Calculated properties

1. Sc-doped GaAs (F-43m, 6.25% of Ga sites substituted, 1.4×10²¹ cm⁻³), periodic dopants in the neutral charge state, lattice vectors of the r2SCAN-relaxed undoped host, spin-orbit effects omitted: HSE06 on r²SCAN geometries (remark: this method missed its lab check) calculated change in the band gap on doping (between the host-like band edges) 0.291 eV
2. fcc Cu Σ7 (111) twist boundary with Ru, solute in place of Cu, solute density per area 2.58 nm⁻²: LAK + Landauer transport (remark: the same calculation in r2SCAN missed its lab check on pure metals' clean boundaries; the solute hardly binds there; the solute's site lies off the boundary plane; the solute changed the boundary's structure; may not be converged) specific resistance added to the clean boundary's 0.442 fΩ m², specific resistance 0.547 fΩ m², mean electron reflection probability 37.9 %, Landauer conductance per area 0.6928 ×10¹⁵ S/m²
3. am-HfO2 with a surface OH concentration of 6.7 per nm², O atom (bonded to S; accepting an H bond from O) of intact adsorbed SO2, adsorbed at an areal density of 0.84/nm²: HSE06 ΔSCF on r²SCAN+rVV10 geometries (remark: its lab check passed, but had no case like this; one small patch, and a learned potential made the glass) core-level O 1s binding energy (from the vacuum level of the adsorbate-free surface, calibrated to one measured line) 535.61 eV, core-level O 1s binding-energy shift (relative to the substrate's own line) 1.26 eV
4. wurtzite ZnO with Co on 33.3% of the cation sites, stress-free, one quasi-random Zn32Co16O48 cell: LDA (remark: not checked against measurements; an electronic state is unsure) lattice constant a 3.161 Å, lattice constant c 5.123 Å
5. dimerized Si(100) (2×1) fully covered by OH/H pairs, one per dimer, with the OH groups in line along one side of the row, C atom (bonded to 3 H and N; one of 4 alike) of intact adsorbed Hf(NEtMe)4, adsorbed at an areal density of 0.42/nm²: PBEsol ΔSCF on r²SCAN+rVV10 geometries (remark: not checked against measurements; the surface is metastable, as it has a lower form; at best metastable, as a reacted form is lower) core-level C 1s binding-energy shift (relative to C bonded to 3 H and N in gaseous Hf(NEtMe)4, a mean over 4 such atoms) -1.04 eV
6. alpha-Al2O3 (R-3c), vanadium (V, which isn't a vacancy) on Al's site, net spin 1 μB at charge +1 and 2 μB at charge 0: HISS (remark: such barriers missed their lab check, and real ones can be far lower) Marcus capture barrier (hole capture at charge 0) 0.45 eV
7. a bilayer of PtSSe (S-Pt-Se from the bottom) on HfS2 in AbC BaC stacking, sites lettered from the bottom, anions in capitals, strained to a common lattice: HSE06-D3(BJ) on r²SCAN+rVV10 geometries (remark: not checked against measurements) electrostatic potential step (vacuum above minus below) 613.1 mV
8. HI* → H* + I* on IrAl(110) (Al/Ir-terminated) with 4.9 I/nm² preadsorbed, surface cell area 1.02 nm²: harmonic transition-state theory on RPBE//rev-vdW-DF2 (remark: any barrier to entering the layer is left out) log10 of the reaction probability per collision from the gas (300 °C, if the layer doesn't block it) -5.9
9. T-phase (P4mm) PbTiO3 (001) layer between two grounded Rh (001) contacts, 16 cation planes thick, ending in TiO2 below and PbO above, fcc Rh strained to fit the film, abrupt single-domain model, at the bottom electrode: spin-polarized r²SCAN+rVV10 on geometries relaxed without spin (remark: the same calculation in r2SCAN+rVV10 missed its lab check; carriers spilled into the film in r2SCAN+rVV10, so barriers and fields reflect a pinned band edge, not the interface; includes any change in the interface's bonding) change in the electron barrier on polarization switching (pointing away from the electrode minus toward it) 1.31 eV
10. SiH2I2 adsorbed on the Co/Si-terminated (100) surface of CoSi precovered with 3.2 Me-amd per nm², 1.56 nm² cell, Me-amd: N,N'-dimethylacetamidinate: rev-vdW-DF2 (remark: it may split as it lands; the layer has a lower arrangement that the search missed) net Bader charge on the adsorbate -0.01 e, work function change on adsorption 0.28 eV, highest harmonic wavenumber of the adsorbate 2182 cm-1
11. cleavage of the Si–Br bond by water, assisted by HF, in the Si(SiH3)3–Br cluster model of halogen-etched silicon in aqueous solution, extra explicit waters: 3, etchant: 1 M, mechanism: associative: B3LYP-D4/C-PCM (remark: this method missed its lab check; another of the molecules may react from a side branch more easily; rough, as its top isn't a saddle) Gibbs energy rise at 25 °C (between the two points that set ωB97M-V's barrier) 43.4 kJ/mol
12. V_O defect in the interface region of Si4O5N2 on Si(001), 4.8 Å from interface 2 in a-Si4O5N2, coordinated by 2 Si: TASK (remark: one site in one model; one charge is only metastable; the carrier is trapped on other atoms nearby; its rebonding leaves an atom further out short of a bond; not converged with the cell's size; the same calculation in HSE06 missed its lab check) transition level above valence band of Si (+2/+1) -0.09 eV
13. amorphous In-Ga-Zn-O (In:Ga:Zn = 1:3:2), O atom (bonded to 2 In and 1 Ga; 3.62 Å from the defect) at interstitial H (charge +1; as a hydroxyl; nearest metals Ga at 2.3 Å, Zn at 2.4 Å, Zn at 2.4 Å, Ga at 2.7 Å and Zn at 2.7 Å): LAK on r²SCAN geometries (remark: such values missed their lab check; a learned potential made the glass) quadrupole coupling C_Q of ¹⁷O 3.51 MHz
14. nanosheet of GaS with 3 quadruple layers arranged as AbbA BccB CaaC, anion positions in capital letters, lowest atomic plane first: optB86b-vdW (remark: not checked against measurements; this method probably binds layers somewhat too strongly) interlayer binding energy (per interface) 19.22 meV/Å²
15. the reaction Ir(acac)(CO)2* → Ir(CH3C(O)CC(CH3)O)(CO)2* + H* on Ir(211) precovered with 7.7 NH per nm², 1.82 nm² cell, acac: acetylacetonate: rev-vdW-DF2 (remark: the barrier may be far too high, as the path may not begin at the reactant's lowest pose) C-H distance in the transition state (breaking bond) 1.42 Å, magnitude of the transition state's imaginary frequency (rigid slab) 605 cm-1, net Bader charge on the adsorbate in the transition state -0.59 e, zero-point correction to the forward barrier -0.15 eV
16. PdSi (Pnma), suspended (001)-oriented film, 1.23 nm in thickness,, 16 atomic planes, both surfaces ending in Si 0.73 Å above the adjacent Pd plane as cut: r²SCAN (remark: this method missed its lab check on elements' work functions) work function 4.62 eV